ordered Mg₀.₄Cd₀.₆Se (space group I4̄m2) by r2SCAN+rVV10 → κ_lat along the a axis at 300 K from the phonon Boltzmann equation in r2SCAN 5.23 W/mK, r2SCAN lattice thermal conductivity κ_L in the b direction at 300 K from the phonon Boltzmann equation 5.23 W/mK, lattice thermal conductivity along [001] at 300 K obtained by solving the BTE with r2SCAN force constants 3.85 W/mK, Λ_50 at 300 K (phonon BTE, r2SCAN) 74.4 nm, lattice contribution to the thermal conductivity at 300 K (directional average, single isotope per element, r2SCAN + BTE) 4.88 W/mK, four-phonon contribution to the total scattering rate of heat-carrying phonons at 300 K (BTE, r2SCAN) 23.7 %
Hg₂GeSiP₄ (space group I4̄) by r2SCAN+rVV10 → κ_lat along the a axis at 300 K from the phonon Boltzmann equation in r2SCAN 2.84 W/mK, r2SCAN lattice thermal conductivity κ_L in the b direction at 300 K from the phonon Boltzmann equation 2.84 W/mK, lattice thermal conductivity along [001] at 300 K obtained by solving the BTE with r2SCAN force constants 2.39 W/mK, Λ_50 at 300 K (phonon BTE, r2SCAN) 85.1 nm, lattice contribution to the thermal conductivity at 300 K (directional average, single isotope per element, r2SCAN + BTE) 2.75 W/mK, four-phonon contribution to the total scattering rate of heat-carrying phonons at 300 K (BTE, r2SCAN) 25.2 %
spinel CoCr2O4 (space group Fd-3m) by DFT-r2SCAN (remark: without scattering by spins) → κ_lat along the a axis at 300 K from the phonon Boltzmann equation in r2SCAN 49.91 W/mK, r2SCAN lattice thermal conductivity κ_L in the b direction at 300 K from the phonon Boltzmann equation 49.91 W/mK, lattice thermal conductivity along [001] at 300 K obtained by solving the BTE with r2SCAN force constants 49.91 W/mK, lattice contribution to the thermal conductivity at 300 K (directional average, single isotope per element, r2SCAN + BTE) 50.29 W/mK, r2SCAN-BTE phonon thermal conductivity at 300 K, maximised over all directions 49.91 W/mK
AgAlSeS (space group Cc) by r2SCAN+rVV10 → κ_lat along the a axis at 300 K from the phonon Boltzmann equation in r2SCAN 0.74 W/mK, r2SCAN lattice thermal conductivity κ_L in the b direction at 300 K from the phonon Boltzmann equation 0.67 W/mK, lattice thermal conductivity along [001] at 300 K obtained by solving the BTE with r2SCAN force constants 0.85 W/mK, Λ_50 at 300 K (phonon BTE, r2SCAN) 3.7 nm, lattice contribution to the thermal conductivity at 300 K (directional average, single isotope per element, r2SCAN + BTE) 0.73 W/mK, four-phonon contribution to the total scattering rate of heat-carrying phonons at 300 K (BTE, r2SCAN) 29.1 %